DFT results

| Compound | Space group | Case | Theory | Remark | Result |
|---|---|---|---|---|---|
| tetragonal molybdenum dioxide | - | - | SCAN+rVV10 | - | DOS within ~0.2 eV of E_F 0.196 states/eV per atom; spin polarization near the Fermi level 100 %; maximum local spin moment 1.851 Bohr magnetons |
| ordered NbAs0.25P0.75 | Pmm2, no. 25 | (001) biaxial strain, ε = -3% | r2SCAN | - | DOS within ~0.2 eV of E_F 0.165 states/eV per atom; strain energy per atom 34.85 meV atom⁻¹; mean in-plane stress σ_∥ (positive = tensile) -11.46 GPa |
| ordered MgGe0.5Sn0.5 | I4/mmm, no. 139 | - | HISS+SOC | - | DOS within ~0.2 eV of E_F 0.312 states/eV per atom; mean Fermi velocity ⟨v_F⟩ 12.84 10⁵ m/s |
| Al3BP3As | Pmm2, no. 25 | - | PET-OMat-S (machine-learned potential) | - | average volume per atom 19.0 Å^3/atom |
| Ru2AlGa | P4/mmm | - | PBEsol | without LO-TO splitting | highest-frequency Γ mode without LO–TO splitting 334 cm⁻¹ |
| Nb2Ti3Ir | R-3m | - | r2SCAN | - | average volume per atom 16.9 Å^3/atom |
| InAl4N3As2 | R3m, no. 160 | at the lattice parameters of InGa4N3As2 | LDA | - | DOS within ~0.2 eV of E_F 0.116 states/eV per atom |
| CaLaPdZn2 | Imm2, no. 44 | +2.4% biaxial (100) strain at constant perpendicular cell length | HSE06 | - | DOS within ~0.2 eV of E_F 0.629 states/eV per atom; strain energy per atom 9.031 meV atom⁻¹; mean in-plane stress σ_∥ (positive = tensile) 2.428 GPa |
| Zn2SnSiAs3P | P1 | - | r2SCAN | - | formation energy -0.28 eV per atom |
| Ti3BC3 | P4/mmm, no. 123 | - | HSE06 | - | calculated E_g 0.00 eV |
| ordered Hf0.5Ti0.5Te3 | Pm, no. 6 | - | r²SCAN+rVV10 | - | average volume per atom 28.3 Å^3/atom |
| ZnGaNO | Pmc21, no. 26 | at the lattice parameters of ZnAlNO | TASK | - | calculated E_g^dir 2.646 eV |